crystal & symmetry & case & theory & remark & result \\
\hline
2H-MoTe$_2$ & - & Te$_{Mo}$ & r2SCAN+rVV10 with HSE06 band edges & - & E$_{ZPL}$ (hole capture, initial charge -1) 0.63 eV; d$_{FC}$ (hole capture, initial charge state -1) 0.03 eV; vertical emission energy for radiative hole capture by the -1 state 0.60 eV; full width at half maximum of the emission band at 300 K for hole capture at charge -1 0.10 eV \\
KYTe2 & R-3m & - & HSE06+SOC & - & Seebeck coefficient along a at zero doping and T = 900 K 47 μV/K \\
intermetallic Mn$_2$Pt$_5$Zn & Pbam & - & r2SCAN+SOC & - & orbital moment of Mn for a-axis magnetisation 0.026 μB; m$_{orb}$(Mn) for M ∥ b 0.025 μB \\
intermetallic MnBe$_{12}$ & I4/mmm & - & r2SCAN+SOC & - & magnetic anisotropy energy density -0.084 MJ/m³; MCA energy -0.056 meV per magnetic atom \\
intermetallic CoZn & P4/mmm & - & r2SCAN+SOC & - & magnetic anisotropy energy density -1.69 MJ/m³; MCA energy -0.25 meV per magnetic atom \\
intermetallic MnNi$_2$Ga$_2$ & P-3m1 & - & r2SCAN+SOC & - & Mn orbital magnetic moment (spin quantization axis along c) 0.016 μB; orbital moment of Mn for a-axis magnetisation 0.012 μB \\
FeCo2CuN & P4/mmm & - & r2SCAN+SOC & - & Fe orbital magnetic moment (spin quantization axis along c) 0.072 μB; Co orbital magnetic moment (spin quantization axis along c) 0.036 μB; orbital moment of Fe for a-axis magnetisation 0.051 μB \\
monoclinic Ga2S3 & Cc & - & DFT-r2SCAN & - & rms displacement of Ga along the a axis at 298 K 0.099 Å; b-axis RMS displacement of Ga at 298 K 0.099 Å; Ga c-axis RMS displacement at 298 K 0.094 Å; rms displacement of S along the a axis at 298 K 0.101 Å; b-axis RMS displacement of S at 298 K 0.101 Å; S c-axis RMS displacement at 298 K 0.104 Å \\
intermetallic Ba$_6$Sr$_2$Pt & Fm-3m & - & DFT-r2SCAN & - & number of interstitial electrons per formula unit 0.10 \\
ZnS & P3m1 & holes & HSE06+SOC & - & peak relaxation-time-normalized power factor at 300 K with S at least 100 μV K⁻¹ in absolute value 10 ×10¹⁰ W/(m K² s) \\
intermetallic Sr$_2$RhIrIn$_4$ & Amm2 & Mössbauer hyperfine parameters of 193Ir & DFT-r2SCAN & - & electric quadrupole splitting at the iridium nucleus 2.43 mm/s; zz component of the Ir electric-field-gradient tensor in its principal axis system 15.6 ×10²¹ V/m²; quadrupole asymmetry parameter for iridium 0.23 \\
SrMgSbF & P4/nmm & - & r2SCAN with HSE06 band edges & - & Fermi-level limit for hole doping measured upward from the top of the valence band -0.14 eV \\
Sc$_{11}$Nb$_3$O$_{24}$ (scandium niobium oxide) & P1 & Sc$_{Nb}$, 1a (0.75, 0.75, 0.75), allowed μ$_i$ giving the lowest defect ΔH$_f$ & r2SCAN with HSE06 band edges & further charges may be stable & formation energy in the -2 charge state with the Fermi level at the valence band maximum 4.50 eV \\
intermetallic Y$_2$RuAu & P4/mmm & - & DFT-r2SCAN & - & quadrupole asymmetry parameter for gold 0.00; unsigned quadrupole coupling constant (QCC) of Au 107 MHz; highest Au NQR frequency 53.7 MHz \\
Cu3Co4O12 & Im-3 & - & DFT-HSE06 & - & max abs(m) in Co atomic spheres 0.94 μB \\
Ba$_3$CdTc$_2$O$_9$ (barium cadmium technetium oxide) & P-3m1 & - & r2SCAN shifted to the HSE06 gap & - & 589 nm refractive index 2.11 \\
intermetallic Pt$_6$Cu$_5$Au & Immm & - & DFT-r2SCAN & - & zz component of the Au electric-field-gradient tensor in its principal axis system -5.84 ×10²¹ V/m²; quadrupole asymmetry parameter for gold 0.44; unsigned quadrupole coupling constant (QCC) of Au 77.3 MHz; highest Au NQR frequency 39.9 MHz \\
IrSrSiN & P4/nmm & - & DFT-r2SCAN & - & zz component of the Ir electric-field-gradient tensor in its principal axis system 32.3 ×10²¹ V/m²; quadrupole asymmetry parameter for iridium 0.00 \\
intermetallic Sr$_8$RhZn$_2$ & C2/m & - & r2SCAN+rVV10 & - & Sr 4d partial density of states at the Fermi level per eV per Sr atom 0.58; Rh 4d partial density of states at the Fermi level per eV per Rh atom 0.10; Zn 3d partial density of states at the Fermi level per eV per Zn atom 0.003 \\
calcite-type ScBO$_3$ & - & B$_{i}$ & r2SCAN with HSE06 band edges & - & number of unpaired electrons per defect of charge +3 0.00; number of unpaired electrons per defect of charge +1 0.00; number of unpaired electrons per defect of charge -1 0.00 \\
intermetallic CrRuGa & I4mm & - & DFT-r2SCAN & - & Curie-Weiss temperature θ$_{CW}$ -1060 K \\
Rb2MgHg2Se4 & C2/m & - & r2SCAN+rVV10 & - & zz component of the Hg electric-field-gradient tensor in its principal axis system 19.2 ×10²¹ V/m²; quadrupole asymmetry parameter for mercury 0.84; unsigned quadrupole coupling constant (QCC) of Hg 180 MHz; highest Hg NQR frequency 99.7 MHz \\
GdHS & P-6m2 & - & r2SCAN+SOC & - & Gd orbital magnetic moment (spin quantization axis along c) 0.012 μB; orbital moment of Gd for a-axis magnetisation 0.011 μB \\
FeRbIO$_6$ & P312 & - & DFT-r2SCAN & - & electron effective mass m* 21.00 m₀ \\